Calculated properties

(0001) Sr2Rh3Zn surface (R-3m, no. 166) by RPA, on RPBE's structures => adsorption energy of OH in the RPA -1.31 eV, adsorption energy of O in the RPA -0.98 eV, adsorption energy of O less that of OH in the RPA 0.34 eV